Computed values

| Formula | Symmetry | Theory | Result |
|---|---|---|---|
| CrAg8 | I4/mmm | DFT-PBEsol | total magnetic moment per atom 0.48 Bohr magnetons per atom |
| Ti<sub>2</sub>NbAl<sub>9</sub> | Fmmm | PET-MAD-S 1.6 (machine-learned potential) | speed of sound (shear waves, polycrystal) 4.909 km s⁻¹; Debye temperature from elastic constants 642.5 K |